{"compound": "clean W(110)", "system": "MoO2Br2 adsorbed on a full inhibitor layer of bis(dimethylamino)dimethylsilane (bound by SiMe2(NMe2)2 → SiC4H12N* + C2H6N*; 1.3 per nm²), less one molecule per cell,, 1.48 nm² surface unit cell", "method": "transition-state theory on rev-vdW-DF2//r2SCAN+rVV10", "remark": "not checked against measurements; with estimated vibrations", "Arrhenius activation energy for molecular desorption (400 °C) [eV]": 3.96, "base-10 logarithm of the rate constant for desorption of the intact molecule in s⁻¹ at 250 °C": -19.0, "base-10 logarithm of the rate constant for desorption of the intact molecule in s⁻¹ at 400 °C": -10.5, "base-10 logarithm of the rate constant for desorption of the intact molecule in s⁻¹ at 550 °C": -5.1}
{"compound": "amine-functionalized monoclinic HfO2(001) bearing 3.8 bridging NH2 and 3.8 bridging OH groups per square nanometer", "system": "HfCl4 adsorbed, 1.06 nm² surface unit cell", "method": "transition-state theory on rev-vdW-DF2//r2SCAN+rVV10", "remark": "not checked against measurements; the slab has a lower form", "Arrhenius activation energy for molecular desorption (250 °C) [eV]": 1.84, "base-10 logarithm of the rate constant for desorption of the intact molecule in s⁻¹ at 150 °C": -4.5, "base-10 logarithm of the rate constant for desorption of the intact molecule in s⁻¹ at 250 °C": -0.3, "base-10 logarithm of the rate constant for desorption of the intact molecule in s⁻¹ at 350 °C": 2.5, "base-10 logarithm of the rate constant for desorption of the intact molecule in s⁻¹ at 450 °C": 4.6}